DFT results

Task: estimate the rev-vdW-DF2 result for the reaction Ru(CH2CHCHCH2)* + O* → Ru(CH2CHCHCH)* + OH* on Ru(0001).
Answer: C-H distance in the transition state (breaking bond) 1.55 Å, H-O distance in the transition state (forming bond) 1.28 Å, magnitude of the transition state's imaginary frequency (rigid slab) 1598 cm-1, net Bader charge on the adsorbate in the transition state -0.92 e and zero-point correction to the forward barrier -0.14 eV

Q: What does rev-vdW-DF2 give for the elementary step CH2CHCCH* + O* → CHCHCCH* + OH* on Ir(211)?
A: The C-H distance in the transition state (breaking bond) is 1.31 Å, the H-O distance in the transition state (forming bond) is 1.39 Å, the magnitude of the transition state's imaginary frequency (rigid slab) is 1372 cm-1, the net Bader charge on the adsorbate in the transition state is -1.04 e and the zero-point correction to the forward barrier is -0.17 eV.